Simulation summary

HfZr2TaTe2 (P4mm) / r2SCAN+rVV10 (remark: the magnetic order is undecided) / largest atom-resolved magnetic moment: 0.27 Bohr magnetons / volume magnetization μ0M: 0.00 T / absolute value of the spin polarization at EF: 0.0 % / energy of the lowest non-ferromagnetic order relative to the ferromagnetic state: -1 meV per magnetic atom
SrBiRuO6 (P-31m) / r²SCAN / calculated energy gap: 1.06 eV
Cs2GaAlH4 (Pmc2_1) / r²SCAN / cell volume per atom: 23.1 Å³ per atom
alpha-zirconium nitride bromide / rev-vdW-DF2 / mass density: 4.74 g cm⁻³ / energy relative to competing phases: 44 meV per atom
NiCoF5 (C2) / r2SCAN+U / net magnetization: 0.00 μB/atom
spinel zinc manganite / r2SCAN+U / net magnetization: 0.00 μB/atom
high-temperature clinopyroxene LiCrSi2O6 / r2SCAN+U (remark: the magnetic order is undecided) / net magnetization: 0.00 μB/atom
Cr4FeGaSi2 (I4/mcm) / GGA-PBEsol / net magnetization: 0.31 μB/atom